DFT results

Q: What does HSE06+D3 give for In3GaSe3S [Cm] (biaxial ε_∥ = -1%, (100) plane)?
A: The calculated band gap is 1.7 eV.